Calculated properties

[r2SCAN+D3(BJ)-ATM+SOC] Ca4TeSBr2 (space group P2/m): formation energy = -1.91 eV per atom
[MS1] tetragonal Ru₂RhTa (space group I4̄m2): formation energy = -0.30 eV per atom